{"formula": "sodium thallium cerium selenide NaTl₃Ce₂Se₆", "sg": "C2/m, no. 12", "xc": "r2SCAN+rVV10", "minimum cerium–selenium bond distance d_min [Å]": 2.84, "minimum sodium–selenium bond distance d_min [Å]": 3.00, "minimum thallium–selenium bond distance d_min [Å]": 3.21}
{"formula": "potassium promethium terbium telluride K₃PmTb₂Te₆", "sg": "C2/m, no. 12", "xc": "r2SCAN+rVV10", "minimum terbium–tellurium bond distance d_min [Å]": 3.10, "minimum promethium–tellurium bond distance d_min [Å]": 3.15, "minimum potassium–tellurium bond distance d_min [Å]": 3.45}
{"formula": "Sc5Co2", "sg": "C2/c", "xc": "r2SCAN meta-GGA", "calculated band gap [eV]": 0.00}
{"formula": "Cu8Sn", "sg": "I4/mmm", "xc": "r2SCAN meta-GGA", "color coordinate L*": 85, "a* value": 8, "b* value": 12, "CIE 1976 a,b chroma": 15}
{"formula": "C₁₈H₁₆CuNa₂O₁₆", "sg": "P1̄, no. 2", "xc": "HSE06 hybrid DFT", "maximum absolute local magnetic moment on Cu (atomic-sphere integration) [μB]": 0.74}
{"formula": "CdSnGeAsP", "sg": "P1, no. 1", "xc": "HSE06 hybrid DFT", "calculated band gap [eV]": 0.06}
{"formula": "rubidium platinum fluoride Rb₂PtF₈", "sg": "C2/m, no. 12", "xc": "r2SCAN meta-GGA", "4p-projected electron count per Rb site in the occupied bands": 6.0, "centroid of the occupied Rb 4p PDOS (E_VBM = 0) [eV]": -7.18, "5d-projected electron count per Pt site in the occupied bands": 7.0, "centroid of the occupied Pt 5d PDOS (E_VBM = 0) [eV]": -4.37, "2p-projected electron count per F site in the occupied bands": 5.5, "centroid of the occupied F 2p PDOS (E_VBM = 0) [eV]": -2.51}
{"formula": "cesium potassium indium chloride CsK₂InCl₆", "sg": "R3, no. 146", "xc": "HSE06 hybrid DFT", "calculated band gap [eV]": 5.27}